| crystal | case | method | remark | result |
|---|---|---|---|---|
| bare Ru(0001) | reaction [C5H14NSi]* + SiH(NMe2)3 → NMe2* + [C5H14NSi]SiH(NMe2)2* (SiH(NMe2)3 = tris(dimethylamino)silane) at a full inhibitor layer of (dimethylamino)trimethylsilane (bound by SiMe3(NMe2) → SiC5H14N* + ½ H2; 1.9 per nm²), 1.57 nm² cell, gas at 10 Pa | transition-state theory on r²SCAN+rVV10 | not checked against measurements; from a constrained structure, not a true saddle; the final products' energy is unknown; with estimated vibrations | log10 of the net rate per site in s⁻¹, ignoring competing reactions (150 °C) -49.1; log10 of the net rate per site in s⁻¹, ignoring competing reactions (250 °C) -40.5; log10 of the net rate per site in s⁻¹, ignoring competing reactions (350 °C) -34.6 |
| amorphous TiO₂ surface with an OH density of 4.1 nm⁻² | reaction O-H* + MoCl5 → O-MoCl4* + HCl at a full inhibitor layer of butylphosphonic acid (bound by BuPO3H2 + OH* → PC4H10O3* + H2O; 3.4 per nm²), 1.46 nm² surface unit cell, gas-phase pressure of 10 Pa | transition-state theory on r²SCAN+rVV10 | not checked against measurements; from a constrained structure, not a true saddle; one patch of a glass that a learned potential made; the final products' energy is unknown; with estimated vibrations | log10 of the net rate per site in s⁻¹, ignoring competing reactions (250 °C) -21.5; log10 of the net rate per site in s⁻¹, ignoring competing reactions (400 °C) -17.0; log10 of the net rate per site in s⁻¹, ignoring competing reactions (550 °C) -14.2 |
| methylated amorphous SiO2 (a model of SiOCH), with 2.8 Si-CH3 and 1.4 OH per nm² | reaction O-H* + Ru(EtCp)(dmpd) → O-Ru(dmpd)* + EtCpH (Ru(EtCp)(dmpd) = (2,4-dimethylpentadienyl)(ethylcyclopentadienyl)ruthenium), 1.45 nm² cell, gas at 10 Pa | transition-state theory on optB88-vdW//r²SCAN+rVV10 | r2SCAN+rVV10 missed its lab check on sticking probabilities; one patch of a glass that a learned potential made; the product can fall back, so it assumes a further step that takes 1 s; the slab may have a lower form; with estimated vibrations | log10 of the net rate per site in s⁻¹, ignoring competing reactions (150 °C) -12.4; log10 of the net rate per site in s⁻¹, ignoring competing reactions (250 °C) -12.8; log10 of the net rate per site in s⁻¹, ignoring competing reactions (350 °C) -12.4; log10 of the net rate per site in s⁻¹, ignoring competing reactions (450 °C) -10.8 |
| amorphous Si3N4 with 4.3 NH2 and 4.3 NH per nm² | reaction N-H* + MoOF4 → N-MoOF3* + HF at a full inhibitor layer of acetic acid (bound by AcOH + NH2* → C2H3O2* + NH3; 4.3 per nm²), 1.16 nm² cell, gas at 10 Pa | transition-state theory on optB88-vdW//r²SCAN+rVV10 | not checked against measurements; a structure isn't fully relaxed; from a constrained structure, not a true saddle; its edge-sharing tetrahedra may be unusually reactive; one patch of a glass that a learned potential made; the slab has a lower form; with estimated vibrations | log10 of the net rate per site in s⁻¹, ignoring competing reactions (250 °C) -0.3; log10 of the net rate per site in s⁻¹, ignoring competing reactions (400 °C) 0.2; log10 of the net rate per site in s⁻¹, ignoring competing reactions (550 °C) 0.4 |
| bare (100) face of TiN | reaction MoO2Cl2 → MoO2Cl* + Cl* at a full inhibitor layer of ethanethiol (bound by EtSH → C2H5S* + ½ H2; 5.0 per nm²), less one molecule per cell,, 1.78 nm² surface unit cell, gas-phase pressure of 10 Pa | transition-state theory on r²SCAN+rVV10 | not checked against measurements; from a constrained structure, not a true saddle; its electronic state is in doubt; other bonds change too; the inhibitors move aside, over an unknown barrier; the product can fall back, so it assumes a further step that takes 1 s; with estimated vibrations | log10 of the net rate per site in s⁻¹, ignoring competing reactions (250 °C) -0.6; log10 of the net rate per site in s⁻¹, ignoring competing reactions (400 °C) -0.3; log10 of the net rate per site in s⁻¹, ignoring competing reactions (550 °C) 0.0 |
| bare Cu(111) | reaction [CHO2]* + HfCp(NMe2)3 → NMe2* + [CHO2]Hf(C5H5)(NMe2)2* (HfCp(NMe2)3 = (cyclopentadienyl)tris(dimethylamido)hafnium) at a full inhibitor layer of HCOOH (bound by HCOOH → CHO2* + ½ H2; 6.7 per nm²), 1.48 nm² cell, gas at 10 Pa | transition-state theory on optB88-vdW//r²SCAN+rVV10 | not checked against measurements; a lower path may exist; a surface atom is drawn up, over an unknown barrier; an unconfirmed saddle; the product can fall back, so it assumes a further step that takes 1 s; with estimated vibrations | log10 of the net rate per site in s⁻¹, ignoring competing reactions (150 °C) -9.2; log10 of the net rate per site in s⁻¹, ignoring competing reactions (250 °C) -10.4; log10 of the net rate per site in s⁻¹, ignoring competing reactions (350 °C) -11.2 |
| amorphous Al2O3 with 7.2 OH per nm² | reaction O-H* + Ru(tmm)(CO)3 → O-Ru(CO)3(tmm·H)* (Ru(tmm)(CO)3 = tricarbonyl(trimethylenemethane)ruthenium) at a full inhibitor layer of ethanol (bound by EtOH + OH* → C2H5O* + H2O; 5.4 per nm²), 1.11 nm² cell, gas at 10 Pa | transition-state theory on optB88-vdW//r²SCAN+rVV10 | not checked against measurements; from a constrained structure, not a true saddle; one patch of a glass that a learned potential made; the final products' energy is unknown; the slab has a lower form; with estimated vibrations | log10 of the net rate per site in s⁻¹, ignoring competing reactions (150 °C) -48.3; log10 of the net rate per site in s⁻¹, ignoring competing reactions (250 °C) -39.4; log10 of the net rate per site in s⁻¹, ignoring competing reactions (350 °C) -33.4 |
| clean tungsten (110) surface | reaction HfCp(NMe2)3 → Hf(C5H5)(NMe2)2* + NMe2* (HfCp(NMe2)3 = (cyclopentadienyl)tris(dimethylamido)hafnium) at a full inhibitor layer of butylphosphonic acid (bound by BuPO3H2 → PC4H10O3* + ½ H2; 5.4 per nm²), less one molecule per cell,, 1.48 nm² surface unit cell, gas-phase pressure of 10 Pa | transition-state theory on rev-vdW-DF2//r²SCAN+rVV10 | not checked against measurements; a surface atom is drawn up, over an unknown barrier; from a constrained structure, not a true saddle; the final products' energy is unknown; the inhibitors move aside, over an unknown barrier; the reference layer relaxed to a lower form; with estimated vibrations | log10 of the net rate per site in s⁻¹, ignoring competing reactions (150 °C) -116.0; log10 of the net rate per site in s⁻¹, ignoring competing reactions (250 °C) -95.2; log10 of the net rate per site in s⁻¹, ignoring competing reactions (350 °C) -81.1 |